Calculated properties

## a-InGaZnO4 obtained at a quenching rate of 270 K ps⁻¹, Ga atom (bonded to 4 O; 3.70 Å from the defect) at an O vacancy (charge +2; the missing O was bonded to 1 Ga and 2 Zn; nearest metals Ga at 2.0 Å, Ga at 3.0 Å, Zn at 3.0 Å, Zn at 3.0 Å and Ga at 3.1 Å)
HSE06 on r²SCAN geometries results
remark: such values missed their lab check; a learned potential made the glass; includes a lasting rearrangement of the glass
quadrupole coupling C_Q of ⁷¹Ga: -22.6 MHz

## amorphous Ga2O3, Ga atom (bonded to 4 O; 3.35 Å from the defect) at interstitial H (charge +1; as a hydroxyl; nearest metals Ga at 2.5 Å, Ga at 2.6 Å, Ga at 2.9 Å, Ga at 3.0 Å and Ga at 3.3 Å)
LAK on r²SCAN geometries results
remark: such values missed their lab check; a learned potential made the glass
quadrupole coupling C_Q of ⁷¹Ga: -16.4 MHz